Relaxed structures from a DFT study of these cases:
- a C dangling bond (backed by three Si) with As in place of the C near the interface of SiO2 on the polar faces of 4H-SiC
- a C dangling bond (backed by three Si) near the interface of SiO2 on the polar faces of 4H-SiC

They can include metastable forms and reference structures, such as a clean host or a free molecule. Learned potentials proposed many of the starting structures, and made any amorphous part.

A periodic cell (AsC90H7O63Si120, charge +3, net moment 1 μB), relaxed in r2SCAN:
281
Lattice="11.0972 0 0 -0.4268 11.089 0 -0.8096 0.6209 25.9901" pbc="T T T"
As 1.851 2.435 0.021
C 4.098 4.679 0.496
C 4.974 1.613 0.622
C 3.166 7.615 0.606
C 10.808 0.067 0.737
C 7.951 1.027 0.713
C 0.943 5.309 0.668
C 6.167 6.868 0.678
C 8.261 9.014 0.68
C 2.323 10.527 0.725
C 9.947 3.039 0.767
C 7.008 3.886 0.768
C 9.172 6.051 0.778
C 0.179 8.281 0.782
C 5.292 9.806 0.754
Si 3.744 2.944 1.205
Si 2.761 5.866 1.163
Si 7.014 10.314 1.246
Si 1.407 0.569 1.344
Si 6.6 2.167 1.347
Si 5.743 5.16 1.29
Si 7.833 7.338 1.348
Si 4.869 8.084 1.311
Si 1.896 8.803 1.328
Si 4.027 11.039 1.341
Si 0.463 3.648 1.403
Si 8.691 4.321 1.389
Si -0.266 6.619 1.447
Si 9.946 9.48 1.367
Si 9.611 1.343 1.483
C 3.613 2.897 3.131
C 2.735 5.841 3.109
C 1.457 0.668 3.224
C 6.587 2.147 3.228
C 0.6 3.612 3.247
C 5.721 5.114 3.187
C 7.868 7.314 3.225
C 4.868 8.068 3.198
C 1.894 8.801 3.215
C 9.988 9.513 3.246
C 7.023 10.307 3.172
C 4.026 11.031 3.219
C 9.588 1.381 3.315
C 8.72 4.355 3.255
C -0.238 6.569 3.279
Si 6.159 0.425 3.85
Si 3.176 1.176 3.828
Si 5.303 3.389 3.833
Si 2.334 4.126 3.799
Si 4.438 6.342 3.815
Si 1.489 7.074 3.845
Si 6.576 8.572 3.827
Si 0.193 1.887 3.904
Si 8.286 2.628 3.886
Si 10.418 4.849 3.897
Si 7.422 5.596 3.857
Si 9.562 7.81 3.893
Si 3.597 9.305 3.851
Si 0.607 10.022 3.867
Si 8.71 10.746 3.89
C 6.161 0.413 5.742
C 3.174 1.171 5.735
C 5.303 3.378 5.732
C 2.333 4.121 5.714
C 7.433 5.594 5.743
C 4.443 6.341 5.717
C 1.483 7.071 5.737
C 6.581 8.562 5.725
C 3.599 9.301 5.745
C 0.193 1.895 5.777
C 8.289 2.629 5.764
C 10.432 4.848 5.766
C 9.576 7.805 5.767
C 0.613 10.029 5.76
C 8.715 10.752 5.77
Si 1.476 0.666 6.393
Si 9.571 1.393 6.382
Si 6.576 2.132 6.372
Si 3.603 2.887 6.375
Si 0.632 3.624 6.375
Si 8.717 4.357 6.373
Si 5.719 5.107 6.357
Si 2.754 5.839 6.374
Si -0.223 6.577 6.372
Si 7.855 7.325 6.362
Si 4.875 8.064 6.365
Si 1.901 8.797 6.382
Si 10.004 9.532 6.396
Si 7.007 10.274 6.391
Si 4.028 11.023 6.379
C 8.723 4.358 8.249
C 5.718 5.111 8.239
C -0.219 6.582 8.246
C 7.854 7.333 8.236
C 1.473 0.671 8.284
C 9.571 1.392 8.257
C 6.573 2.125 8.255
C 3.605 2.885 8.276
C 0.637 3.628 8.257
C 2.751 5.841 8.272
C 4.879 8.064 8.259
C 1.9 8.797 8.272
C 10.005 9.537 8.278
C 7.007 10.279 8.282
C 4.027 11.021 8.278
Si 6.984 3.854 8.839
Si 9.157 6.115 8.83
Si 7.869 0.914 8.919
Si 4.877 1.648 8.94
Si 1.906 2.397 8.927
Si 10.033 3.106 8.857
Si 4.027 4.605 8.919
Si 1.05 5.345 8.916
Si 6.158 6.83 8.89
Si 3.184 7.563 8.917
Si 0.195 8.3 8.905
Si 8.292 9.045 8.906
Si 5.303 9.781 8.922
Si 2.328 10.52 8.915
Si -0.666 11.265 8.912
C 10.048 3.093 10.725
C 6.976 3.848 10.689
C 9.156 6.123 10.678
C 7.873 0.923 10.828
C 1.902 2.411 10.831
C 4.031 4.61 10.824
C 1.047 5.344 10.823
C 6.159 6.831 10.784
C 3.187 7.568 10.822
C 0.188 8.296 10.793
C 8.29 9.046 10.799
C 5.303 9.785 10.825
C 2.321 10.525 10.802
C -0.674 11.277 10.801
C 4.873 1.651 10.867
Si 8.71 4.37 11.112
Si 1.463 0.681 11.425
Si 5.758 5.099 11.402
Si -0.267 6.566 11.415
Si 7.869 7.307 11.403
Si 1.887 8.804 11.435
Si 10.003 9.547 11.414
Si 9.576 1.428 11.478
Si 6.596 2.167 11.468
Si 3.593 2.907 11.518
Si 0.597 3.628 11.48
Si 2.756 5.849 11.473
Si 4.892 8.065 11.479
Si 7.01 10.284 11.456
Si 4.012 11.002 11.494
C 8.755 4.318 12.837
C 1.478 0.675 13.274
C 5.822 5.073 13.274
C -0.285 6.53 13.312
C 7.904 7.261 13.292
C 1.877 8.793 13.303
C 10.017 9.554 13.277
C 7.02 10.274 13.337
C 9.586 1.446 13.444
C 6.62 2.171 13.393
C 0.569 3.623 13.42
C 2.786 5.857 13.372
C 4.922 8.05 13.412
C 4.019 10.974 13.406
C 3.584 2.919 13.472
Si 7.631 5.439 13.824
Si 8.349 2.876 13.913
Si 10.194 4.795 13.881
Si 1.416 7.075 13.927
Si 9.592 7.816 13.877
Si 0.614 10.048 13.914
Si 6.163 0.426 13.993
Si 3.162 1.148 13.987
Si 0.226 1.875 14.024
Si 5.346 3.413 13.992
Si 4.553 6.299 13.95
Si 6.658 8.527 13.991
Si 8.724 10.775 13.961
Si 2.243 4.199 14.077
Si 3.551 9.215 14.06
C 8.707 4.415 15.162
H 1.252 7.149 15.371
O 9.534 7.948 15.499
O 6.049 0.427 15.598
O 2.962 1.023 15.609
O 5.522 3.628 15.61
O 4.806 6.159 15.566
O 6.99 8.56 15.612
O 0.669 10.219 15.55
O 8.731 10.518 15.582
O 0.443 1.667 15.67
O 1.978 4.486 15.678
O 3.324 8.93 15.661
H 8.68 4.461 16.249
Si 8.485 9.01 16.168
Si 1.537 0.547 16.256
Si 5.19 4.912 16.554
H 10.437 1.803 17.145
Si 2.394 5.13 17.128
O 2.444 6.745 17.1
Si 3.086 8.239 17.139
Si 6.232 0.738 17.169
O 7.46 1.778 17.299
O 3.875 4.557 17.414
O 6.28 5.284 17.673
O 8.758 8.964 17.727
O 4.895 1.44 17.768
O 4.556 8.169 17.786
O 1.234 11.511 17.848
O 6.099 10.39 17.868
O 10.021 1.523 17.97
O 2.1 9.112 18.072
O 1.499 4.571 18.349
Si 8.608 2.158 18.38
O 8.732 3.781 18.495
Si 5.588 9.056 18.648
O 8.963 6.483 18.695
Si 8.395 7.98 18.96
Si 1.484 10.323 18.958
O 6.784 8.053 19.059
Si 4.57 2.208 19.168
O 3.008 2.597 19.291
Si 5.899 5.034 19.278
O 5.508 3.475 19.418
Si 8.719 5.076 19.475
O 0.062 10.006 19.64
Si 1.893 3.689 19.67
O 8.148 1.463 19.769
H 4.845 5.924 19.751
O 4.851 9.549 19.982
O 7.252 5.224 20.146
O 0.545 2.976 20.218
O 2.502 10.663 20.19
O 4.975 1.156 20.32
O 9.049 8.582 20.297
O 9.825 4.866 20.629
Si 4.058 10.755 20.679
Si 10.092 9.7 20.809
O 2.44 4.648 20.892
Si 8.677 1.173 21.26
Si -0.51 3.599 21.291
O 9.268 11 21.302
O 9.517 2.484 21.732
O 1.041 6.702 21.747
O -0.226 9.05 22.08
O 7.372 0.911 22.206
Si 1.644 5.252 22.169
O 4.523 10.645 22.235
O 0.4 4.23 22.508
Si 0.176 7.646 22.729
Si 5.638 11.515 23.037
O 9.924 6.816 23.168
O 2.523 5.532 23.514
O 5.267 1.6 23.785
O 1.105 7.895 24.048
O 8.812 4.461 24.092
O 4.082 3.696 24.232
O 6.672 8.241 24.248
O 2.683 1.517 24.329
O 9.683 1.992 24.298
O 5.112 5.968 24.297
O 3.921 8.136 24.257
O 2.381 10.074 24.301
O 8.717 10.324 24.313
O 6.16 10.667 24.312
O -0.005 11.244 24.314
Si 9.529 5.901 24.416
Si 3.69 5.187 24.575
Si 4.115 2.188 24.708
Si 2.424 8.523 24.729
Si 5.324 7.499 24.786
Si 7.304 9.66 24.803
Si 9.613 11.594 24.845
Si 1.505 11.283 24.856
Si 8.747 3.109 25.009
O 7.389 2.15 25.324
O -0.158 5.818 25.285
O 8.489 6.759 25.344
H 6.236 4.496 25.664
H -0.657 8.841 25.678
H 4.451 10.435 25.65

A periodic cell (AsC90H7O63Si120, charge +4), relaxed in r2SCAN:
281
Lattice="11.0972 0 0 -0.4268 11.089 0 -0.8096 0.6209 25.9901" pbc="T T T"
As 1.858 2.442 0.009
C 4.102 4.68 0.492
C 4.973 1.614 0.619
C 0.95 5.279 0.639
C 3.169 7.619 0.599
C 10.811 0.062 0.731
C 7.95 1.024 0.704
C 6.172 6.867 0.672
C 8.266 9.011 0.675
C 5.292 9.807 0.749
C 2.323 10.533 0.719
C 9.95 3.028 0.758
C 7.009 3.882 0.762
C 9.182 6.041 0.763
C 0.187 8.272 0.777
Si 3.748 2.949 1.207
Si 2.77 5.873 1.161
Si 7.014 10.314 1.242
Si 1.403 0.571 1.345
Si 6.599 2.166 1.346
Si 5.747 5.162 1.289
Si 7.831 7.344 1.348
Si 4.871 8.086 1.308
Si 1.899 8.806 1.328
Si 4.028 11.041 1.34
Si 0.447 3.643 1.413
Si 8.69 4.317 1.387
Si 9.945 9.478 1.366
Si 9.607 1.335 1.482
Si -0.273 6.626 1.456
C 3.613 2.898 3.129
C 2.735 5.842 3.104
C 1.457 0.67 3.222
C 6.588 2.147 3.225
C 0.6 3.612 3.246
C 5.723 5.114 3.185
C 7.872 7.312 3.222
C 4.87 8.068 3.194
C 1.896 8.803 3.212
C 9.991 9.512 3.243
C 7.025 10.306 3.168
C 4.027 11.032 3.217
C 9.589 1.38 3.313
C 8.722 4.354 3.251
C -0.236 6.566 3.278
Si 6.16 0.424 3.848
Si 3.178 1.176 3.827
Si 5.304 3.388 3.832
Si 2.336 4.128 3.799
Si 4.441 6.343 3.813
Si 1.492 7.077 3.845
Si 6.577 8.572 3.825
Si 0.192 1.885 3.905
Si 8.285 2.626 3.885
Si 10.416 4.848 3.9
Si 7.422 5.595 3.856
Si 9.562 7.812 3.894
Si 3.599 9.306 3.85
Si 0.609 10.022 3.866
Si 8.71 10.745 3.889
C 6.162 0.413 5.74
C 3.175 1.171 5.734
C 5.304 3.378 5.731
C 2.333 4.122 5.712
C 7.433 5.594 5.741
C 4.443 6.341 5.715
C 1.483 7.071 5.735
C 6.582 8.562 5.723
C 3.6 9.301 5.743
C 0.193 1.896 5.777
C 8.289 2.63 5.762
C 10.432 4.848 5.766
C 9.577 7.805 5.766
C 0.614 10.03 5.759
C 8.716 10.752 5.769
Si 1.477 0.667 6.391
Si 9.571 1.394 6.381
Si 6.576 2.132 6.37
Si 3.604 2.887 6.373
Si 0.632 3.625 6.374
Si 8.716 4.357 6.372
Si 5.719 5.107 6.354
Si 2.754 5.84 6.372
Si -0.222 6.578 6.371
Si 7.855 7.326 6.36
Si 4.876 8.064 6.362
Si 1.902 8.797 6.38
Si 10.005 9.533 6.394
Si 7.007 10.275 6.388
Si 4.029 11.023 6.377
C 8.723 4.358 8.249
C 5.718 5.111 8.238
C -0.218 6.581 8.245
C 7.855 7.333 8.235
C 1.473 0.671 8.283
C 9.571 1.392 8.258
C 6.574 2.125 8.255
C 3.605 2.885 8.275
C 0.637 3.628 8.258
C 2.752 5.841 8.272
C 4.879 8.063 8.258
C 1.901 8.797 8.271
C 10.006 9.537 8.278
C 7.007 10.279 8.28
C 4.027 11.021 8.276
Si 6.984 3.854 8.837
Si 9.158 6.115 8.828
Si 7.869 0.914 8.919
Si 4.877 1.647 8.939
Si 1.907 2.397 8.927
Si 10.032 3.107 8.858
Si 4.028 4.604 8.918
Si 1.051 5.345 8.915
Si 6.158 6.829 8.888
Si 3.185 7.563 8.916
Si 0.196 8.3 8.903
Si 8.293 9.045 8.905
Si 5.304 9.781 8.92
Si 2.329 10.52 8.914
Si -0.664 11.264 8.911
C 10.049 3.093 10.73
C 6.974 3.849 10.688
C 9.155 6.124 10.677
C 7.872 0.924 10.828
C 1.901 2.412 10.832
C 4.03 4.611 10.824
C 1.047 5.344 10.824
C 6.158 6.832 10.783
C 3.187 7.569 10.822
C 0.187 8.296 10.792
C 8.289 9.047 10.798
C 5.303 9.785 10.823
C 2.321 10.525 10.802
C -0.674 11.278 10.802
C 4.872 1.652 10.867
Si 8.704 4.375 11.112
Si 1.462 0.683 11.427
Si 5.755 5.102 11.403
Si -0.269 6.567 11.418
Si 7.866 7.31 11.403
Si 1.884 8.806 11.437
Si 10.001 9.549 11.416
Si 9.574 1.429 11.483
Si 6.595 2.169 11.47
Si 3.592 2.909 11.522
Si 0.596 3.63 11.485
Si 2.754 5.851 11.476
Si 4.89 8.067 11.481
Si 7.008 10.286 11.458
Si 4.011 11.003 11.496
C 8.762 4.309 12.837
C 1.479 0.674 13.275
C 5.826 5.07 13.274
C -0.285 6.528 13.313
C 7.906 7.258 13.291
C 1.877 8.791 13.303
C 10.017 9.552 13.277
C 7.021 10.273 13.338
C 9.587 1.443 13.446
C 6.621 2.17 13.395
C 0.571 3.622 13.422
C 2.787 5.856 13.375
C 4.923 8.049 13.412
C 4.019 10.972 13.407
C 3.586 2.919 13.474
Si 7.629 5.44 13.83
Si 8.347 2.876 13.921
Si 10.193 4.797 13.888
Si 1.415 7.076 13.934
Si 9.591 7.817 13.883
Si 0.612 10.049 13.921
Si 6.161 0.426 14.001
Si 3.161 1.149 13.994
Si 0.226 1.875 14.033
Si 5.345 3.414 14
Si 4.552 6.3 13.957
Si 6.657 8.529 13.997
Si 8.723 10.775 13.968
Si 2.241 4.201 14.086
Si 3.549 9.215 14.068
C 8.703 4.418 15.164
H 1.249 7.149 15.378
O 9.533 7.948 15.503
O 6.046 0.426 15.601
O 2.962 1.021 15.612
O 5.526 3.631 15.614
O 4.811 6.157 15.568
O 6.991 8.559 15.613
O 0.667 10.221 15.554
O 8.731 10.516 15.586
O 0.446 1.669 15.673
O 1.972 4.487 15.683
O 3.319 8.926 15.663
Si 8.485 9.009 16.177
Si 1.538 0.547 16.265
H 8.673 4.466 16.25
Si 5.19 4.912 16.563
Si 2.39 5.129 17.137
O 2.44 6.744 17.1
Si 3.084 8.237 17.146
Si 6.234 0.736 17.177
H 10.45 1.821 17.171
O 7.467 1.773 17.294
O 3.871 4.555 17.413
O 6.279 5.284 17.681
O 8.758 8.965 17.734
O 4.9 1.442 17.773
O 4.556 8.166 17.782
O 6.101 10.385 17.867
O 1.234 11.513 17.854
O 10.022 1.522 17.983
O 2.099 9.114 18.074
Si 8.607 2.16 18.383
O 1.496 4.568 18.355
O 8.73 3.783 18.488
Si 5.587 9.052 18.648
O 8.963 6.484 18.694
Si 8.393 7.979 18.966
Si 1.48 10.322 18.964
O 6.782 8.049 19.061
Si 4.572 2.206 19.175
O 3.009 2.595 19.294
Si 5.901 5.033 19.288
O 5.509 3.475 19.426
Si 8.721 5.076 19.473
O 0.056 10.005 19.637
Si 1.894 3.684 19.676
O 8.138 1.47 19.771
H 4.845 5.923 19.76
O 4.842 9.544 19.978
O 0.548 2.97 20.227
O 7.256 5.223 20.151
O 2.496 10.661 20.197
O 4.973 1.152 20.326
O 9.044 8.582 20.303
O 9.829 4.865 20.624
Si 4.053 10.75 20.679
Si 10.085 9.705 20.807
O 2.44 4.645 20.898
Si 8.671 1.177 21.259
Si -0.511 3.598 21.291
O 9.262 11.005 21.301
O 9.512 2.488 21.735
O 1.045 6.706 21.745
O -0.227 9.059 22.079
O 7.369 0.915 22.211
Si 1.641 5.254 22.168
O 4.523 10.634 22.235
O 0.393 4.238 22.513
Si 0.18 7.656 22.719
Si 5.634 11.508 23.032
O 9.926 6.821 23.159
O 2.516 5.534 23.519
O 5.254 1.584 23.79
O 1.106 7.908 24.043
O 8.809 4.459 24.088
O 4.089 3.697 24.228
O 6.682 8.232 24.246
O 2.663 1.539 24.341
O 9.685 1.987 24.296
O 5.114 5.968 24.293
O 3.927 8.139 24.252
O 2.395 10.085 24.299
O 8.72 10.317 24.309
O 6.16 10.661 24.311
O -0.004 11.239 24.309
Si 9.524 5.899 24.392
Si 3.692 5.189 24.566
Si 4.111 2.19 24.705
Si 2.429 8.53 24.717
Si 5.328 7.499 24.777
Si 7.306 9.657 24.794
Si 1.504 11.284 24.85
Si 9.614 11.587 24.836
Si 8.744 3.101 24.998
O 7.386 2.146 25.319
O -0.162 5.842 25.279
O 8.5 6.759 25.342
H 4.452 10.437 25.645
H 6.236 4.493 25.657
H -0.652 8.831 25.672

A periodic cell (AsC90H7O63Si120), relaxed in r2SCAN:
281
Lattice="11.0972 0 0 -0.4268 11.089 0 -0.8096 0.6209 25.9901" pbc="T T T"
As 1.849 2.422 0.052
C 4.095 4.675 0.512
C 4.99 1.61 0.633
C 3.164 7.602 0.631
C 7.96 1.031 0.747
C 0.941 5.356 0.733
C 6.162 6.87 0.697
C 8.26 9.02 0.698
C 2.332 10.512 0.746
C 10.812 0.081 0.757
C 9.946 3.062 0.792
C 7.011 3.893 0.792
C 9.162 6.071 0.818
C 0.169 8.301 0.802
C 5.299 9.803 0.774
Si 3.745 2.926 1.206
Si 2.746 5.847 1.179
Si 1.429 0.569 1.347
Si 5.744 5.153 1.303
Si 4.871 8.077 1.327
Si 1.895 8.793 1.34
Si 7.024 10.315 1.267
Si 6.615 2.168 1.361
Si 0.507 3.655 1.383
Si 8.702 4.326 1.402
Si -0.251 6.612 1.439
Si 7.842 7.326 1.357
Si 9.956 9.489 1.377
Si 4.037 11.032 1.351
Si 9.625 1.36 1.494
C 3.621 2.897 3.14
C 2.743 5.841 3.128
C 1.463 0.666 3.234
C 6.591 2.151 3.244
C 5.724 5.117 3.203
C 7.867 7.321 3.24
C 4.871 8.07 3.214
C 1.898 8.799 3.23
C 7.026 10.31 3.19
C 4.031 11.032 3.232
C 9.595 1.386 3.329
C 0.607 3.611 3.255
C 8.724 4.36 3.273
C -0.235 6.576 3.292
C 9.989 9.518 3.26
Si 3.18 1.176 3.835
Si 5.308 3.389 3.842
Si 2.336 4.122 3.805
Si 4.441 6.341 3.827
Si 6.583 8.572 3.839
Si 6.165 0.428 3.86
Si 0.205 1.892 3.906
Si 8.294 2.633 3.896
Si 10.433 4.849 3.896
Si 7.43 5.598 3.865
Si 1.487 7.069 3.853
Si 9.571 7.806 3.896
Si 3.6 9.304 3.861
Si 0.611 10.022 3.873
Si 8.718 10.749 3.898
C 3.179 1.173 5.745
C 5.308 3.381 5.744
C 2.339 4.122 5.723
C 4.448 6.344 5.731
C 1.487 7.072 5.749
C 6.584 8.566 5.739
C 6.165 0.417 5.754
C 0.198 1.896 5.785
C 8.294 2.632 5.775
C 10.438 4.85 5.773
C 7.437 5.597 5.755
C 9.578 7.808 5.777
C 3.602 9.303 5.757
C 0.616 10.03 5.77
C 8.718 10.755 5.78
Si 1.478 0.669 6.398
Si 9.576 1.395 6.387
Si 6.581 2.138 6.38
Si 3.607 2.891 6.382
Si 0.637 3.627 6.379
Si 8.723 4.362 6.379
Si 5.724 5.112 6.366
Si 2.757 5.842 6.381
Si -0.222 6.579 6.377
Si 7.859 7.329 6.371
Si 4.879 8.068 6.374
Si 1.903 8.798 6.389
Si 10.006 9.533 6.402
Si 7.01 10.278 6.399
Si 4.031 11.027 6.387
C 5.723 5.113 8.249
C 7.859 7.335 8.246
C 1.477 0.672 8.291
C 9.576 1.394 8.261
C 6.578 2.129 8.264
C 3.61 2.887 8.284
C 0.642 3.629 8.259
C 8.728 4.36 8.256
C 2.755 5.842 8.281
C -0.216 6.584 8.253
C 4.883 8.066 8.27
C 1.903 8.799 8.281
C 10.009 9.538 8.286
C 7.011 10.282 8.291
C 4.031 11.023 8.286
Si 6.99 3.86 8.846
Si 9.159 6.117 8.837
Si 7.872 0.92 8.921
Si 4.88 1.654 8.943
Si 1.907 2.403 8.928
Si 10.037 3.109 8.857
Si 4.03 4.61 8.922
Si 1.05 5.348 8.916
Si 6.161 6.834 8.897
Si 3.185 7.567 8.921
Si 0.195 8.303 8.908
Si 8.294 9.049 8.911
Si 5.305 9.787 8.926
Si 2.329 10.525 8.919
Si -0.666 11.269 8.914
C 10.05 3.098 10.719
C 6.983 3.851 10.697
C 9.16 6.122 10.686
C 7.877 0.925 10.833
C 1.906 2.412 10.836
C 4.036 4.612 10.831
C 1.05 5.345 10.828
C 6.164 6.832 10.794
C 3.191 7.57 10.829
C 0.192 8.298 10.8
C 8.294 9.048 10.807
C 5.308 9.787 10.832
C 2.325 10.527 10.809
C -0.669 11.277 10.807
C 4.878 1.653 10.873
Si 8.731 4.357 11.116
Si 1.471 0.678 11.42
Si 5.769 5.095 11.401
Si -0.259 6.564 11.41
Si 7.88 7.302 11.402
Si 1.895 8.802 11.43
Si 10.012 9.546 11.409
Si 9.586 1.429 11.463
Si 6.604 2.166 11.461
Si 3.599 2.903 11.509
Si 0.603 3.624 11.467
Si 2.763 5.846 11.466
Si 4.9 8.063 11.474
Si 7.019 10.282 11.451
Si 4.02 11.001 11.488
C 8.738 4.341 12.84
C 1.477 0.679 13.278
C 5.814 5.082 13.282
C -0.286 6.537 13.314
C 7.9 7.274 13.3
C 1.878 8.799 13.306
C 10.016 9.562 13.28
C 7.02 10.282 13.341
C 9.585 1.456 13.444
C 6.619 2.178 13.395
C 0.565 3.629 13.423
C 2.783 5.862 13.373
C 4.919 8.057 13.417
C 4.02 10.983 13.41
C 3.583 2.923 13.473
Si 7.635 5.441 13.815
Si 8.355 2.881 13.898
Si 10.195 4.796 13.868
Si 4.554 6.301 13.938
Si 1.421 7.076 13.913
Si 9.595 7.818 13.865
Si 0.618 10.048 13.902
Si 8.729 10.781 13.945
Si 6.169 0.43 13.977
Si 3.164 1.149 13.975
Si 0.227 1.876 14.006
Si 5.348 3.414 13.976
Si 6.662 8.53 13.98
Si 3.557 9.219 14.045
Si 2.248 4.198 14.057
C 8.718 4.41 15.166
H 1.261 7.15 15.36
O 9.538 7.952 15.497
O 0.673 10.216 15.549
O 6.057 0.433 15.594
O 2.963 1.029 15.608
O 5.513 3.626 15.609
O 4.794 6.166 15.568
O 6.988 8.57 15.614
O 8.734 10.526 15.579
O 0.436 1.664 15.668
O 1.998 4.482 15.676
O 3.333 8.944 15.663
Si 8.487 9.015 16.149
Si 1.537 0.548 16.239
H 8.697 4.451 16.252
Si 5.191 4.916 16.536
H 10.409 1.764 17.083
Si 2.406 5.134 17.114
O 2.451 6.751 17.109
Si 3.092 8.246 17.124
Si 6.227 0.749 17.156
O 7.452 1.789 17.316
O 3.887 4.569 17.425
O 6.284 5.285 17.663
O 8.759 8.968 17.716
O 4.89 1.455 17.758
O 4.556 8.178 17.794
O 1.233 11.507 17.84
O 10.024 1.538 17.942
O 6.089 10.409 17.878
O 2.11 9.11 18.077
O 1.508 4.583 18.342
Si 8.616 2.158 18.379
O 8.732 3.78 18.516
Si 5.588 9.069 18.649
O 8.961 6.487 18.702
Si 8.4 7.991 18.95
Si 1.494 10.327 18.951
O 6.788 8.068 19.06
Si 4.569 2.217 19.158
O 3.007 2.606 19.294
Si 5.897 5.041 19.26
O 5.506 3.484 19.419
Si 8.716 5.081 19.485
Si 1.895 3.706 19.666
H 4.844 5.934 19.735
O 0.082 10.001 19.654
O 8.178 1.45 19.768
O 4.858 9.555 19.993
O 7.243 5.235 20.141
O 0.541 2.995 20.204
O 2.516 10.677 20.181
O 4.985 1.165 20.304
O 9.058 8.589 20.286
O 9.818 4.872 20.642
Si 4.069 10.768 20.686
Si -0.988 9.689 20.823
O 2.443 4.658 20.889
Si 8.694 1.165 21.267
Si -0.504 3.606 21.298
O 9.288 10.996 21.305
O 9.531 2.481 21.725
O 1.034 6.692 21.757
O -0.224 9.025 22.089
O 7.381 0.905 22.192
Si 1.656 5.252 22.184
O 4.531 10.673 22.239
O 0.419 4.218 22.504
Si 0.172 7.623 22.764
Si 5.65 11.535 23.056
O 9.923 6.8 23.193
O 2.545 5.533 23.51
O 5.296 1.644 23.773
O 8.821 4.461 24.102
O 1.11 7.864 24.066
O 4.064 3.692 24.238
O 2.743 1.462 24.311
O 9.681 2.002 24.307
O 5.107 5.97 24.31
O 3.914 8.13 24.274
O 6.652 8.262 24.259
O 2.346 10.046 24.309
O 8.714 10.344 24.328
O 6.167 10.681 24.318
O -0.002 11.262 24.329
Si 9.543 5.897 24.473
Si 3.688 5.183 24.609
Si 4.131 2.185 24.729
Si 5.32 7.5 24.817
Si 2.417 8.507 24.769
Si 7.306 9.67 24.833
Si 1.51 11.28 24.885
Si 9.617 11.613 24.878
Si 8.756 3.123 25.046
O 7.397 2.16 25.342
O -0.144 5.754 25.301
O 8.475 6.756 25.353
H 6.241 4.504 25.688
H -0.663 8.865 25.698
H 4.456 10.431 25.671
